First-principles data

1. Si1 Ti1 Zr1 in I4/mmm, no. 139: r2SCAN+SOC density of states within about 0.2 eV of the Fermi level 0.904 states/eV per atom
2. monoclinic Ba2BiTaO6, lutetium at the barium position, 1 out of 6: r2SCAN-L substitution energy 0.6 eV
3. As1 Ba1 F1 Mg1 in P4/nmm, no. 129: AM05 theoretical widest gap near the Fermi level 1.499 eV, theoretical gap between filled and empty levels 1.499 eV
4. Bi1 In1 Sn1 in P3m1, no. 156, neutral bismuth monovacancy, 27-atom cell, chemical potentials of the pure elements: OFR2 (remark: doubtful: it includes the strain energy of another functional's geometry) defect formation energy -0.2 eV
5. As1 Rh1 Zr1(010) in Pnma, no. 62, slab thickness = 7.8 Å: r²SCAN surface energy 2.0 J/m²
6. Al2 Ga1 V5, thin (100)-oriented layer, ~9 Å thick ({110} of the parent tetragonal lattice), outermost Al replaced by In: r²SCAN work function 4.5 eV
7. Al5 Co4 Mn1(110) in P4/mmm, no. 123, slab thickness = 4.0 Å: PBEsol density of states within about 0.2 eV of the Fermi level 1.272 states/eV per atom, spin polarisation near the Fermi level -40.09 %, largest spin moment on one atom 2.920 μB
8. tetragonal PbTiO3, hydrogen at the oxygen position (1-fold site), 1 out of 18: OFR2 (remark: doubtful) net spin moment of the cell 0.333 μB, largest spin moment on one atom 0.211 μB
9. Au1 Ba2 I1 O2(11-20) in R-3m, no. 166, slab thickness = 10.8 Å: rev-vdW-DF2 electron affinity 2.2 eV
10. Ag1 Hf1 Zn1, thin (100)-oriented layer, around 8 Å in thickness, indices relative to the ordered structure's axes: HSE06 work function 3.7 eV
11. Hf1 Ir1 Nb2 O8(100) in Cmmm, no. 65, slab thickness = 10.2 Å: HSEsol work function 5.9 eV
12. Sn3 Y5(100) in I4/mcm, no. 140, slab thickness = 11.9 Å: HSE06 (remark: doubtful: it includes the strain energy of another functional's geometry) surface energy 1.1 J/m²